Calculated properties

compound, system, functional, remark, result
clean silicon (001) surface with a 2×1 reconstruction, "reaction H2S(g) → SH* + H* (dissociative adsorption) at the two atoms of one dimer (bare Si and bare Si), 2.36 nm² cell", rev-vdW-DF2//r2SCAN+rVV10, not checked against measurements, "adsorption energy before reaction (negative if bound) -0.93 eV; reaction energy ΔE, separated reactants → product -2.41 eV"
amorphous Si₃N₄ functionalized with NH₂ (4.3/nm²) and NH (4.3/nm²), "etch step (*N)2Si(OH)2 + H2O(g) → (*N)Si(OH)3 + *NH (H2O breaking the Si-N back bond; once the site has reacted with 1 H2O), at the Si that starts bonded to O at 1.63, O at 1.66, N at 1.75 and N at 1.79 Å, whose 1.75 Å bond breaks, 1.16 nm² cell", RPBE//r2SCAN+rVV10, "not checked against measurements; one patch of a glass that a learned potential made; one site of one small amorphous model; the surface is metastable, as it has a lower form", reactant adsorption energy (negative if bound) -0.15 eV; energy of reaction from isolated reactants to product at the most favorable site sampled -0.86 eV
α-cristobalite SiO2(101) with 4.9 single silanols per nm², "reaction O-MoOCl3* + H2O → O-MoOCl2(OH)* + HCl (co-reactant's ligand exchange; following O-H* + MoOCl4 → O-MoOCl3* + HCl; the grafted Mo is bonded to one O of the surface), 1.63 nm² cell", HSE06-D3(BJ)//r2SCAN+rVV10, not checked against measurements, "adsorption energy before reaction (negative if bound) -0.85 eV; ΔE_rxn from the separated reactants to the separated products 0.31 eV; energy of the separated products relative to the separated reactants, at the best site found -0.04 eV; reaction energy ΔE, separated reactants → adsorbed products (before desorption) -0.22 eV; energy cost of desorbing the gaseous product from the surface 0.53 eV"
clean germanium (001) surface with a 2×1 reconstruction, "reaction SiH2Cl2(g) → SiHCl2* + H* (dissociative adsorption; SiHCl2 goes to the P atom and H to the Ge atom) at the two atoms of one dimer (bare Ge and bare P), 2.56 nm² cell", r2SCAN+rVV10, not checked against measurements, "adsorption energy before reaction (negative if bound) -0.50 eV; reaction energy ΔE, separated reactants → product -1.52 eV"
4H-SiC(0001):H (1 H per top Si), "etch step (*C)3SiH + CF3(g) → (*C)3Si• + CHF3(g) (CF3• taking H), 0.98 nm² cell", rev-vdW-DF2//r2SCAN+rVV10, not checked against measurements; on the hexagonally stacked one of this polytype's two terraces, reactant adsorption energy (negative if bound) -0.16 eV; ΔE (separated reactants → separated products) -0.76 eV; energy of the adsorbed products relative to the separated reactants -0.92 eV; energy required to desorb the volatile reaction product 0.15 eV
H-covered AlN(0001)-2×2 with N adatoms, "reaction Ga(CH3)3(g) + H* → Ga(CH3)2* + CH4(g) (exchange with a surface group; the molecule's C atom bonds to the surface group's H atom, and the rest of the molecule stays on the surface) at a surface N adatom, 1.00 nm² cell", r2SCAN+rVV10, not checked against measurements, "adsorption energy before reaction (negative if bound) -1.05 eV; ΔE_rxn from the separated reactants to the separated products -0.93 eV; reaction energy ΔE, separated reactants → adsorbed products (before desorption) -1.20 eV; energy cost of desorbing the gaseous product from the surface 0.27 eV"
Cl-covered Ge(110), "reaction GeH4(g) + Cl* → GeH3* + HCl(g) (exchange with a surface group; the two bonds swap partners) at a surface Ge atom, 1.36 nm² cell", RPBE//r2SCAN+rVV10, not checked against measurements; includes the strain of a crowded layer, adsorption energy before reaction (negative if bound) 0.06 eV; ΔE_rxn from the separated reactants to the separated products 0.10 eV
"fluorinated α-Al₂O₃(0001), θ(F) = 15.3 nm⁻²", "ligand transfer F* + Al(CH3)3 → CH3* + AlF(CH3)2, which hands CH3 to a top Al atom (originally bonded to 3 O and 3 F), 1.37 nm² cell", rev-vdW-DF2//r2SCAN+rVV10, not checked against measurements, "adsorption energy before reaction (negative if bound) -0.34 eV; ΔE (separated reactants → separated products, most stable surface structure found) 0.76 eV"
Cl-terminated Si₀.₅Ge₀.₅(100)-(2×1) with one Cl per dimer atom, "etch step (*Ge)(*Si)(*SiCl)GeCl + HCl(g) → (*Ge)(*Si)GeCl2 + *SiHCl (HCl breaking the Ge-Si dimer bond), at the Ge that starts bonded to Cl at 2.16, Si at 2.41, Si at 2.47 and Ge at 2.44 Å, whose 2.47 Å bond breaks, 1.22 nm² cell", HSE06-D3(BJ)//r2SCAN+rVV10, not checked against measurements; one random arrangement of the alloy, reactant adsorption energy (negative if bound) -0.18 eV; ΔE (separated reactants → product) 0.10 eV
"m-HfO₂(-111), clean surface", "etch step *HfCl + HCl(g) → *HfCl-Cl + H (on 1 O) (HCl splitting its H-Cl bond; once the site has reacted with 1 HCl), 1.31 nm² cell", rev-vdW-DF2//r2SCAN+rVV10, not checked against measurements, adsorption energy before reaction (negative if bound) -0.69 eV
clean GaN(0001) surface with gallium adatoms in a (2×2) arrangement, "reaction AlCl3(g) → AlCl2* + Cl* (dissociative adsorption; AlCl2 goes to the Ga adatom and Cl to the Ga rest atom) at an adatom and the nearest rest atom (bare Ga and bare Ga), 1.05 nm² cell", rev-vdW-DF2//r2SCAN+rVV10, not checked against measurements, adsorption energy before reaction (negative if bound) -2.19 eV